DFT results

Mn2FeIn (F-43m, No. 216) by RPA@PBEsol (remark: not the ground state; doubtful: it includes the strain energy of another functional's geometry) → E_form 0.2 eV atom⁻¹
TaZr3C2N2 (P-6m2) by MS1 → E_form -1.2 eV atom⁻¹
ZnGa3 (I4/mmm, No. 139) by DFT-LDA → E_form 0.1 eV atom⁻¹
Ga2Al2In3P7 (Imm2) by PET-OMat-S (machine-learned potential) → E_form -0.4 eV atom⁻¹